With r2SCAN+rVV10, we obtain for an isolated Ti adatom on Rh(100) (remark: the program warned about an electronic state) a dTS(ad–Rh), shortest, lowest-barrier hop of 2.15 Å, an adatom height at the transition state of the easiest hop, relative to the clean surface's outermost atom of 1.66 Å, a Bader charge at the transition state for the most favourable hop of 1.20 e and an absolute value of the Hirshfeld-projected spin moment on the adatom, easiest-hop TS of 0.00 μB.